Computed values

HISS run on SnS (I4/m), (100) surface, 11.1 Å film finished: theoretical band gap = 2.04 eV [observed: bulk SnS (Pnma): band gap = 1.09 eV]
r2SCAN+SOC run on Al7 Ti3 (P-1), In_Al (site 3 of 4), 1 in every 21 substituted finished: density of states within about 0.4 eV of the Fermi level = 0.441 states/eV per atom
DFT (r2SCAN) run on Ca1 Cl6 Sb1 Tl1 (P312), (11-20)-oriented surface, 3.5 Å thick layer finished: ionization potential = 6.87 eV
MACE-MPA-0 (machine-learned potential) run on Ga1 Ni1 V1 (P-6m2) finished: energy of formation = -0.24 eV per atom
DFT (LDA) run on Au1 Ni1 Pd2 (R-3m) finished: density of states within about 0.2 eV of the Fermi level = 1.358 states/eV per atom, mean Fermi velocity = 2.513 10⁵ m/s, spin polarisation near the Fermi level = -70.28 %, largest spin moment on one atom = 0.843 μB
DFT (r2SCAN) run on B2 TiRu, (110)-oriented surface, 8.6 Å thick layer finished: work function = 4.65 eV
DFT-PBEsol run on YWN3 (Pm), P substituting for N (site 2 of 3), 1 in 21 finished: substitution energy = 1.91 eV
EV93 run on La6 S2 Se1 Te3 (C2/m), (010)-oriented surface, 12.9 Å thick layer finished: density of states within about 0.2 eV of the Fermi level = 0.692 states/eV per atom
DFT (r2SCAN) run on Au4 Ta1 (I4/mmm), (110)-oriented surface, 6.2 Å thick layer finished: mean distance to the nearest neighbour = 2.817 Å, distance between the film's outermost nuclei = 4.219 Å, shortest distance between two atoms = 2.746 Å
DFT (r2SCAN) run on chalcopyrite MgSiAs2 (I-42d) finished: volume = 23.4 Å³ per atom
DFT-PBEsol run on Fe1 Si2 Zr2 (P4/mbm) finished: density of states within about 0.2 eV of the Fermi level = 0.574 states/eV per atom
DFT-PBEsol run on LaRhAgGa2 (P4/nmm), (100) surface, 8.6 Å film finished: work function = 3.94 eV
hybrid DFT (HSE06) run on Ag4 Au1 In1 (P3m1), (11-20)-oriented surface, 7.4 Å thick layer (remark: doubtful: it includes the strain energy of another functional's geometry) finished: surface energy = 0.68 J/m²
DFT (r2SCAN) run on Ga2 N8 Si3 Zn3 (Cmm2), neutral v_N (next to 1 Ga, 1 Si and 2 Zn), pure-element reservoirs, 32-atom supercell finished: defect formation energy = 3.31 eV
SCAN run on Al6 Cr1 Ti1 (P4/mmm), neutral v_Cr, periodic cell with 32 atoms finished: density of states within about 0.4 eV of the Fermi level = 0.341 states/eV per atom, spin polarisation near the Fermi level = -18.83 %, net spin moment of the cell = 5.04 μB, largest spin moment on one atom = 2.792 μB
rev-vdW-DF2 run on NaCd4As3 (R-3m) finished: density of states within about 0.4 eV of the Fermi level = 0.090 states/eV per atom